DFT results

Task: estimate the GGA-PBEsol result for orthorhombic Ga₂LuNi in Cmcm, no. 63.
Answer: bulk modulus 113 GPa

Task: estimate the HSE result for the tetragonal AuP₄Sn₅(1 0 0) surface in I4/mmm, no. 139 (thickness t = 7.8 Å) (remark: doubtful: it includes the strain energy of another functional's geometry).
Answer: surface energy 0.45 J/m²

Q: What does r²SCAN give for the (101) surface of W3MoCr2 in P4/mmm (5.8 Å film)?
A: The mean distance to the nearest neighbour is 2.589 Å, the distance between the film's outermost nuclei is 4.973 Å and the shortest distance between two atoms is 2.487 Å.

Task: estimate the HSE result for an iron-for-nickel substitution (Fe_Ni) in monoclinic Al₄CuNiRu₂ in Cm, no. 8 (1 out of 4) (remark: doubtful: it includes the strain energy of another functional's geometry).
Answer: substitution energy 1.90 eV

Q: What does HSE give for monoclinic Ge₂Si in Cm, no. 8?
A: The computed widest gap near the Fermi level is 0.807 eV and the computed gap between filled and empty levels is 0.807 eV.

Task: estimate the SevenNet-l3i5 (machine-learned potential) result for hexagonal Br₃CsMn in P6₃/mmc, no. 194 (remark: not the ground state).
Answer: formation energy -1.35 eV per atom

Task: estimate the HSE result for Pt substituting for Ni in Ni2In3 in P-3m1 (1 in 12).
Answer: density of states within about 0.4 eV of the Fermi level 0.267 states/eV per atom

Q: What does r²SCAN give for orthorhombic As₂Au₃Ba₆P in Immm, no. 71?
A: The elastic Debye temperature is 189.2 K.

Q: What does HSE03 give for tetragonal AsP₅Sr₈ in I4̄, no. 82?
A: The density of states within about 0.4 eV of the Fermi level is 0.782 states/eV per atom.

Task: estimate the SOGGA11 result for a gallium-for-germanium substitution (Ga_Ge) in monoclinic GeSi₂Sn₂ in C2/m, no. 12 (1 out of 6) (remark: doubtful: it includes the strain energy of another functional's geometry).
Answer: substitution energy 0.09 eV

Q: What does MS0 give for the monoclinic AlCsTe₂(0 0 1) surface in C2/c, no. 15 (thickness t = 11.9 Å)?
A: The electron affinity is 2.38 eV.

Q: What does HSE give for the orthorhombic KO(1 1 0) surface in Cmce, no. 64 (thickness t = 4.8 Å)?
A: The mean distance to the nearest neighbour is 2.018 Å, the distance between the film's outermost nuclei is 3.155 Å and the shortest distance between two atoms is 1.487 Å.

Task: estimate the r²SCAN result for a neutral nitrogen vacancy (V_N) in anti-ReO3-type NNa₃ (32-atom host supercell, N-rich regime).
Answer: formation energy 0.02 eV

Task: estimate the PBEsol+D3 result for the (11-20) surface of In4NP3 in P3m1 (10.0 Å film).
Answer: electron affinity 4.54 eV

Task: estimate the HSE result for the neutral gallium self-interstitial (Gaᵢ) in rhombohedral Al₅AsGa₃P₇ in R3m, no. 160 (48 atoms per supercell).
Answer: computed widest gap near the Fermi level 1.526 eV, computed gap between filled and empty levels 0.000 eV and largest spin moment on one atom 0.056 μB

Task: estimate the GGA-PBEsol result for the monoclinic Co₇Nb₂(0 0 1) surface in C2/m, no. 12 (thickness t = 5.8 Å).
Answer: mean distance to the nearest neighbour 2.421 Å, distance between the film's outermost nuclei 4.039 Å and shortest distance between two atoms 2.257 Å

Q: What does HSE give for the orthorhombic MgPdY(0 0 1) surface in Pnma, no. 62 (thickness t = 17.1 Å)?
A: The computed band gap is 0.00 eV.

Q: What does BEEF-vdW give for a 2D slab of tetragonal BrCa₂FeO₃ in P4/nmm, no. 129 (N = 2 layers) (remark: not the ground state)?
A: The density of states within about 0.2 eV of the Fermi level is 0.352 states/eV per atom, the spin polarisation near the Fermi level is -74.09 % and the largest spin moment on one atom is 3.517 μB.

Task: estimate the HSE result for the tetragonal BeSb₂Si(1 1 0) surface in I4̄2d, no. 122 (thickness t = 6.1 Å).
Answer: computed band gap 0.00 eV

Task: estimate the HSE result for the orthorhombic I₃Tl(0 1 0) surface in Pnma, no. 62 (thickness t = 12.4 Å).
Answer: computed band gap 2.60 eV

Task: estimate the r²SCAN result for monoclinic Ge₃Si₃Y₂ in C2/m, no. 12.
Answer: mean distance from Y to its 10 nearest neighbours 3.013 Å

Q: What does r²SCAN give for monoclinic IrO₈RhSr₂ in C2, no. 5?
A: The density of states within about 0.4 eV of the Fermi level is 0.766 states/eV per atom and the energy of mixing from SrIrO4 and SrRhO4 in the C2/c structure is 14.87 meV/atom.

Task: estimate the MS-PBEl result for a silver-for-platinum substitution (Ag_Pt) in hexagonal AsLaPt in P6₃/mmc, no. 194 (1 out of 8) (remark: doubtful: it includes the strain energy of another functional's geometry).
Answer: substitution energy 1.45 eV

Q: What does SG4 give for Pd2Ag2Zn in I4/mmm?
A: The volume is 15.0 Å³ per atom.